Calculated properties

Compound  Space group  Theory  Result
SrFe2O5  Cmmm  r²SCAN+U  largest atomic magnetic moment 3.49 μB; magnetisation μ0M 1.10 T; modulus of the electron spin polarization P(EF) 12 %; FM stabilisation energy against the most favourable competing order 7 meV per magnetic atom
GeMoO4  P-421m  r2SCAN  largest atomic magnetic moment 0.53 μB; magnetisation μ0M 0.00 T; modulus of the electron spin polarization P(EF) 39 %; FM stabilisation energy against the most favourable competing order -37 meV per magnetic atom
Cu2HfO4  I41/a  r²SCAN+rVV10  largest atomic magnetic moment 0.62 μB; magnetisation μ0M 0.00 T; FM stabilisation energy against the most favourable competing order -3 meV per magnetic atom
Mn2GeSe5  C2221, orthorhombic  r²SCAN+rVV10  largest atomic magnetic moment 4.30 μB; magnetisation μ0M 0.00 T; FM stabilisation energy against the most favourable competing order -80 meV per magnetic atom